First-principles data

the cesium mercury chloride CsHgCl3 (No. 145) was studied in r2SCAN+rVV10, where its elastic tensor component C15 equals -3.4 GPa. Within r²SCAN, Ca2P2O7·2H2O (No. 2) is found to have an elastic tensor component C44 of 29.8 GPa, an elastic tensor component C55 of 24.2 GPa, an elastic tensor component C66 of 32.9 GPa, an elastic tensor component C14 of 2.9 GPa, an elastic tensor component C15 of 1.7 GPa and an elastic tensor component C16 of 3.7 GPa. Within r²SCAN, Cs2AlF5 (cesium pentafluoroaluminate) (No. 31) is found to have an elastic tensor component C11 of 43.2 GPa, an elastic tensor component C12 of 16.0 GPa, an elastic tensor component C13 of 20.9 GPa, an elastic tensor component C22 of 37.2 GPa, an elastic tensor component C23 of 16.7 GPa and an elastic tensor component C33 of 37.5 GPa. Ba2Au2Al intermetallic (No. 12) was studied in r²SCAN, where its elastic tensor component C44 equals 8.9 GPa, its elastic tensor component C55 equals 13.8 GPa, its elastic tensor component C66 equals 12.5 GPa, its elastic tensor component C15 equals -3.0 GPa, its elastic tensor component C25 equals -0.2 GPa and its elastic tensor component C35 equals -3.3 GPa. Within r²SCAN, Tb(SeO3)Cl (No. 62) is found to have an elastic tensor component C44 of 19.1 GPa, an elastic tensor component C55 of 38.3 GPa and an elastic tensor component C66 of 5.6 GPa. Mg3TiIr2 intermetallic (No. 227) was studied in r²SCAN, where its elastic tensor component C11 equals 173 GPa, its elastic tensor component C12 equals 82.4 GPa and its elastic tensor component C44 equals 68.6 GPa. Y2Mg3Co2 intermetallic (No. 65) was studied in r²SCAN, where its elastic tensor component C44 equals 32.3 GPa, its elastic tensor component C55 equals 39.8 GPa and its elastic tensor component C66 equals 28.3 GPa. Within r²SCAN, Ba3Sr(C2O4)4 (P1) is found to have an elastic tensor component C44 of 6.9 GPa, an elastic tensor component C55 of 17.5 GPa, an elastic tensor component C66 of 24.8 GPa, an elastic tensor component C14 of -7.2 GPa, an elastic tensor component C15 of -4.1 GPa and an elastic tensor component C16 of -2.5 GPa. Ni5ZnGa4 (P4/mmm) was studied in r²SCAN, where its elastic tensor component C11 equals 192 GPa, its elastic tensor component C12 equals 169 GPa, its elastic tensor component C13 equals 166 GPa, its elastic tensor component C33 equals 193 GPa, its elastic tensor component C44 equals 103 GPa and its elastic tensor component C66 equals 104 GPa. KVOF3 (No. 12) was studied in r2SCAN+U, where its elastic tensor component C44 equals 24.6 GPa, its elastic tensor component C55 equals 15.5 GPa, its elastic tensor component C66 equals 20.1 GPa, its elastic tensor component C15 equals 2.2 GPa, its elastic tensor component C25 equals 0.7 GPa and its elastic tensor component C35 equals 0.9 GPa. Ba5Cr3O12F (P63) was studied in r2SCAN+U, where its elastic tensor component C11 equals 97.9 GPa, its elastic tensor component C12 equals 47.6 GPa, its elastic tensor component C13 equals 43.6 GPa, its elastic tensor component C33 equals 113 GPa and its elastic tensor component C44 equals 25.5 GPa. Within r²SCAN, the strontium silicide Sr5Si6 (No. 65) is found to have an elastic tensor component C44 of 33.0 GPa, an elastic tensor component C55 of 48.2 GPa and an elastic tensor component C66 of 29.9 GPa.